Ag on Zn's site next to N on O's site in wurtzite ZnO [P63mc] (charge -1, spin 1/2, about C3v symmetry, nucleus: Zn with 4 O at 1.97 to 2.01 Å, 2.96 Å from the atom with the most spin) was studied in HSE (remark: the isotropic part lacks core polarization), where its ⁶⁷Zn isotropic hyperfine interaction A_iso equals -2.42 MHz and its b(⁶⁷Zn) (hyperfine convention A∥ = a + 2b) equals 0.31 MHz.